DFT results

With DFT-r2SCAN, we obtain for NpPaTlO₆ (Imma) a conduction-band density-of-states effective mass of 11 m0, a Nc at 300 K of 9.2e+20 cm⁻³, a gap to the next-higher conduction band in the same spin channel of 0.00 eV, a density-of-states mass md* for holes of 32 m0, a hole effective density of states (Nv) at 300 K of 4.6e+21 cm⁻³ and a VB1–VB2 splitting in the spin channel of the VBM of 0.00 eV. With r2SCAN+U, we obtain for PbNiTeO6 (P-31c) a conduction-band density-of-states effective mass of 0.25 m0, a Nc at 300 K of 3.2e+18 cm⁻³, a gap to the next-higher conduction band in the same spin channel of 1.62 eV, a hole effective mass of 3.9 m0, a density-of-states mass md* for holes of 7.9 m0 and a hole effective density of states (Nv) at 300 K of 5.6e+20 cm⁻³.